## monoclinic MgHg₅S₃Se₃ (space group Pm, monoclinic)
MACE-MPA-0 (machine-learned potential) results
compression modulus: 44 GPa

## Pb2FeNbO6 (space group P4/mmm)
PBEsol results
magnetic moment per atom: 0.35 μ_B/atom

## hexagonal GaZn (space group P6̄m2, hexagonal)
PBE results
remark: doubtful: it relaxed to a cell whose proportions differ from the given one's by over 8%
electronic density of states near the Fermi level (within about 0.2 eV): 0.367 states/eV per atom
average Fermi velocity: 14.11 10⁵ m/s

## orthorhombic AlB₃N₄ (space group Imm2, orthorhombic)
LDA results
calculated minimum direct band gap: 2.790 eV